Computed values

Compound, Symmetry, Theory, Result, measured
Rb16PdGe7Cl46, I4/mmm, r2SCAN+rVV10, density ρ 3.19 g/cc; formation energy with respect to competing phases 4 meV/atom; cohesion energy 3.22 eV/atom, -
tetragonal Mn1 O1, I-4m2, r2SCAN, density ρ 4.61 g/cc; formation energy with respect to competing phases -91 meV/atom; cohesion energy 4.94 eV/atom, "Mn1 O1 (Fm-3m): cohesive energy 915.1 kJ/mol (298 K); Mn1 O1 (manganosite, Fm-3m): density 5.36 g/cm³ (specific gravity of mineral)"
orthorhombic Ag3 Na1 O6 Si2, Pca2_1, r2SCAN+rVV10, density ρ 5.19 g/cc; formation energy with respect to competing phases 43 meV/atom; cohesion energy 4.93 eV/atom, -
monoclinic Al9 Sb7 Te3, Cm, r2SCAN+rVV10, density ρ 4.13 g/cc; formation energy with respect to competing phases 21 meV/atom; cohesion energy 3.49 eV/atom, -
Ba2Ta6Nb9O32, R-3, r2SCAN, density ρ 7.18 g/cc; formation energy with respect to competing phases -14 meV/atom; cohesion energy 7.07 eV/atom; D(E_F) 0.17 per eV per atom, -
orthorhombic Cl1 Cu2 S1, Pmn2_1, r2SCAN, density ρ 4.32 g/cc; cohesion energy 3.47 eV/atom; D(E_F) 0.658 per eV per atom, -
hexagonal Lu1 P2 Ta1, P6_3/mmc, r2SCAN, density ρ 9.42 g/cc; formation energy with respect to competing phases 210 meV/atom; cohesion energy 5.97 eV/atom; D(E_F) 0.27 per eV per atom, -
tetragonal Bi1 Nb5 O4, P4/mmm, r2SCAN, density ρ 8.02 g/cc; cohesion energy 6.18 eV/atom; D(E_F) 0.60 per eV per atom, -
monoclinic Rb7 Se9 Th2, P2/m, r2SCAN, density ρ 4.41 g/cc; formation energy with respect to competing phases 30 meV/atom; cohesion energy 3.78 eV/atom, -
rutile TaO2, P4_2/mnm, r2SCAN+rVV10, density ρ 10.12 g/cc; formation energy with respect to competing phases 84 meV/atom; cohesion energy 7.53 eV/atom; D(E_F) 0.37 per eV per atom, "density 10 g/cm³ (tetragonal, 298 K)"
monoclinic La1 O8 Sm1 Ta2, P2, r2SCAN, density ρ 8.10 g/cc; formation energy with respect to competing phases 7 meV/atom, -
monoclinic Cu2 Mn1 O4 Sn1, P2/m, r2SCAN, density ρ 5.84 g/cc; formation energy with respect to competing phases 123 meV/atom; cohesion energy 4.52 eV/atom, -
rhombohedral Br3 In1 Ta1, R-3, r2SCAN, density ρ 5.97 g/cc; formation energy with respect to competing phases 49 meV/atom; cohesion energy 3.73 eV/atom, -
Mn2GaAlSi2, P4mm, r2SCAN, density ρ 6.09 g/cc; formation energy with respect to competing phases 40 meV/atom; cohesion energy 3.94 eV/atom, -
tetragonal Cd2 I2 Mg2 Te3, I-4m2, rev-vdW-DF2, density ρ 4.56 g/cc; formation energy with respect to competing phases 29 meV/atom, -
rhombohedral Ag9 C3 Ti4, R-3m, r2SCAN, density ρ 8.29 g/cc; formation energy with respect to competing phases 46 meV/atom; cohesion energy 4.58 eV/atom; D(E_F) 0.36 per eV per atom, -